Simulation summary

VMoIr6 (P-6m2, no. 187) by MACE-MPA-0 (machine-learned potential) → polycrystalline shear modulus in the Voigt-Reuss-Hill approximation 202.8 GPa, Hill-averaged Young's modulus 514.1 GPa, elastic modulus C11 698.2 GPa, elastic modulus C12 228.5 GPa, elastic modulus C13 218.6 GPa, elastic modulus C33 598.4 GPa
YPt2Al(10-10) slab (P6_3/mmc, no. 194), 11.2 Å thick film by GGA-PBEsol → density of states N(E) averaged over approximately E_F ± 0.2 eV 0.533 states/eV per atom
molybdenum monoarsenide (P3m1, no. 156), Mo(i)×, 36 atoms/cell by DFT-LDA → density of states N(E) averaged over approximately E_F ± 0.4 eV 0.526 states/eV per atom
Mg2ZnS2Se (Cmc2_1, no. 36) by DFT-LDA (remark: doubtful: it includes the strain energy of another functional's geometry) → formation enthalpy -1.2 eV/atom
wolframite-type GaTaO4 (P2/c), (010) surface, 5.6 Å film by HISS+SOC (remark: doubtful: the cells may differ in a second way, such as a distortion that only some of them made, so their differences needn't come from the stated change) → ionization potential 9.2 eV
SnSi6 (C2/m), neutral Si vacancy (site 6 of 6), 42-atom cell, Sn-rich by vdW-DF-cx (remark: doubtful: it includes the strain energy of another functional's geometry) → E_form 1.6 eV
Cd4Zn3S7 (Imm2, no. 44), As(S) (site 4 of 7), site fraction 1/14 by r²SCAN → a 4.006 Å, unit-cell parameter b 3.943 Å, lattice parameter c 40.65 Å, mean distance between the dopant and its 4 nearest neighbours 2.501 Å, relative change in volume per atom 0.851 %
half-Heusler MgPdSb (F-43m, no. 216) by GGA-PBEsol → density of states N(E) averaged over approximately E_F ± 0.2 eV 0.409 states/eV per atom, ⟨v_F⟩ 8.201 10⁵ m/s
Cs3K3Te2SSe3 (R3, no. 146) by SCAN (remark: doubtful: it includes the strain energy of another functional's geometry) → alloy formation enthalpy from the P3m1 parent compounds CsKTeSe and CsKSSe 5.990 meV per atom
MnFe5Ni4 (P4/mmm) by MEAM (force field) → polycrystalline shear modulus in the Voigt-Reuss-Hill approximation 62.00 GPa, Hill-averaged Young's modulus 166.1 GPa, elastic modulus C11 299.8 GPa, elastic modulus C12 86.15 GPa, elastic modulus C13 129.7 GPa, elastic modulus C33 266.2 GPa
ScZr8(001) slab (I4/mmm, no. 139), 8.8 Å thick film by HSE → workfunction 3.6 eV
Ca2BeN2(100) slab (I4/mmm, no. 139), 5.3 Å thick film by HSE → theoretical band gap 0.0 eV
SrMnF6 (R-3m), S substituting for F, 1 in 24 by HSE (remark: doubtful: the run may have ended in a false, metastable or unconverged electronic or spin state) → energy of substitution 5.1 eV
Bi4Te4SeS (P2/m, no. 10) by r²SCAN+rVV10 → alloy formation enthalpy from the R-3m parent compounds Bi2Te2Se and Bi2Te2S 2.326 meV per atom
CuIn2Sb2(001) slab (P2_1/c, no. 14), 11.2 Å thick film by r²SCAN → average nearest-neighbor distance ⟨d_NN⟩ 2.630 Å, film thickness measured between the outermost atomic centers 10.62 Å, shortest nearest-neighbor distance 2.572 Å
AgBC4P2N2 (Cmm2) by TPSS → mean atomic volume 23 A^3/atom